HSE06 hybrid DFT predicts that Ag_In in bixbyite indium oxide (space group Ia-3) (in its lowest form at each charge) (remark: not checked against measurements) has an acceptor ionization energy (0/−) of 1.93 eV, a pressure coefficient of the (0/-1) transition level relative to the valence band maximum of 19 meV/GPa and a rate of change with pressure of E_C − E_T for the (0/-1) level of 18 meV/GPa.